Computed values

OFR2 run on Y2O [I41/amd] finished: density of states within about 0.2 eV of the Fermi level = 0.660 states/eV per atom
r²SCAN+rVV10 run on GeMgO2 [Cm, #8] finished: density = 4.091 g/cm³, mean distance to the nearest neighbour = 1.918 Å, lattice constant a = 14.73 Å, lattice constant b = 3.049 Å, lattice constant c = 4.661 Å, β of the conventional cell = 90.02 °
MACE-MPA-0+D3(BJ) (machine-learned potential) run on AlGaN2 [P3m1, #156], [11-20] axis strained uniaxially by -2.4% finished: volume = 11 Å³ per atom
HSE run on Mg2Pb2SeTe3 [P-4m2, #115] finished: calculated smallest direct gap = 1.601 eV, hole mass (harmonic mean over directions) = 0.638 m_e
rVV10 run on C8H8I4 [P2_1/c, #14], [010] axis strained uniaxially by +2% finished: hole mass (harmonic mean over directions) = 1.347 m_e, energy relative to the unstrained cell = 0.261 meV/atom, uniaxial stress, positive in tension = 0.275 GPa
optB88-vdW run on Pt2RhRu5 [P3m1, #156], [11-20] axis strained uniaxially by +2.25% finished: density of states within about 0.2 eV of the Fermi level = 1.056 states/eV per atom
MACE-MPA-0 (machine-learned potential) run on BIn3Sb4 [Amm2, #38] finished: formation energy = 0.1 eV per atom
TASK run on GeHfO3 [Pm-3m, #221], under an applied pressure of 12 GPa finished: mean electron effective mass = 0.31 electron masses